* TiCl4 (P2/c): PBE+D3(BJ) static dielectric constant 7.1
* Ga2AlP3 (P3m1): PBEsol static dielectric constant 12.0
* CdZnSc4O8 (F-43m): PBEsol static dielectric constant 16.7
* Mg2SSe (P-4m2), under biaxial strain of +1% in the (001) plane: PBEsol static dielectric constant 7.1
* MgZnO2 (R-3m), +2% uniaxial strain along [0001], other dimensions held: r²SCAN static dielectric constant 17.5
* rock-salt NaBr (Fm-3m), under biaxial strain of +2.4% in the (001) plane: PBE static dielectric constant 8.1 [experimental value: unstrained NaBr (NaCl structure, Fm-3m): static permittivity = 5.99]
* cubic AlAs, under 4 GPa: PBE+D3(BJ) static dielectric constant 10.9 [experimental value: AlAs (zincblende, F-43m) at ambient pressure: static permittivity = 10.1 (300 K)]
* BeZn3S4 (P3m1): PBEsol static dielectric constant 8.5
* Zn2SSe (P-4m2): PBEsol static dielectric constant 9.7
* PbSiO3 (Pm-3m), under biaxial strain of -1.6% in the (111) plane: PBE (remark: doubtful) static dielectric constant 69.3
* α-Al2S3 (P61), (0001) in-plane biaxial strain of +2%, no out-of-plane cell relaxation: PBE static dielectric constant 8.4
* defect chalcopyrite CdAl2Se4, under biaxial strain of +2.4% in the (001) plane: PBEsol static dielectric constant 9.4